{"compound": "Li8Se3SO16", "space_group": "P1", "method": "GGA-PBEsol", "enthalpy of mixing ΔH_mix from the P21/c end members Li2SO4 and Li2SeO4 [meV/atom]": 1.640}